Simulation summary

HfSnTi₂ [Cmcm, No. 63]; DFT-PBEsol; density of states within about 0.2 eV of the Fermi energy: 0.748 states/eV per atom; isotropic shear modulus μ (Hill approximation): 62.64 GPa; E_VRH: 160.4 GPa; Poisson's ratio (Voigt–Reuss–Hill average): 0.281; longitudinal acoustic velocity (polycrystalline average): 4.831 km/s; vt (polycrystal): 2.668 km/s
Ge₅Se₅SnTe [P3m1, No. 156], at 0.5 GPa; hybrid DFT (HSE06); calculated energy band gap: 0.60 eV